## monoclinic ZnCu2SiTe2S2 (C2)
r2SCANh results
calculated VBM–CBM gap: 1.8 eV

## orthorhombic AlMgYSiO6 (Ibca)
r2SCAN meta-GGA results
calculated VBM–CBM gap: 5.2 eV